Simulation summary

Crystal & Symmetry & System & Method & Mean distance to the nearest neighbour [Å] & Distance between the film's outermost nuclei [Å] & Shortest distance between two atoms [Å] \\
\hline
orthorhombic Fe$_3$Co$_2$ & Fmmm, no. 69 & (010)-oriented surface, 7.9 Å film & DFT-PBEsol & 2.386 & 6.073 & 2.342 \\
tetragonal YPtZn & I4mm, no. 107 & (110)-oriented surface, 7.5 Å film & DFT-PBEsol & 2.721 & 5.254 & 2.565 \\